First-principles data

We ran HSE06 ΔSCF on r2SCAN+rVV10 geometries on a surface C atom (bonded to 3 H and Si; level with the surface's top heavy atom; one of 4 alike) of α-cristobalite-type SiO2(101) with 4.9 CH3/nm² attached to surface silicon atoms (remark: its lab check passed, but had no case like this) and found that its C 1s CEBE (vs. vacuum, calibrated to one measured line) is 289.31 eV.